DFT results

According to HSEsol, CuTiGeSi in P4/nmm has an average volume per atom of 13.9 Å³ per atom.

According to HISS+SOC, Ti3MoN4 in P-6m2 has a density of states within about 0.2 eV of the Fermi energy of 0.268 states/eV per atom.

At the PBEsol level, LaBiAl2O6 in Imm2 (+3% uniaxial strain along [100]) (remark: doubtful: this method may have relaxed the cell to another structure than the given one) shows a calculated minimum vertical band gap of 3.267 eV.

According to PBEsol, intermetallic BaLa2Ag in P4mm has a Debye temperature ΘD from the average sound velocity of 152.9 K.

According to MACE-MPA-0 (machine-learned potential), Ta2CuAs4 (tantalum copper arsenide) in P-4m2 has an average volume per atom of 17.2 Å³ per atom.

At the PBEsol level, Li2CsAsBr6 in R-3 shows a lowest zone-centre optic mode frequency (negative when imaginary) of 32.92 cm⁻¹, a relative permittivity εr (electronic contribution, averaged over directions) of 3.565, a long-wavelength index of refraction (isotropic average) of 1.888 and a refractive index difference ne − no of -0.244.

According to r2SCAN, TiSi4C5 in I-4m2 has a bulk elastic modulus of 212 GPa.

According to HSEsol, intermetallic InAuSn in F-43m has a density of states within about 0.2 eV of the Fermi energy of 0.278 states/eV per atom, a mean carrier speed at the Fermi energy of 12.77 10⁵ m/s, a G_VRH of 19.74 GPa, an E_VRH of 54.69 GPa, a C11 of 105.5 GPa and a C12 of 66.20 GPa.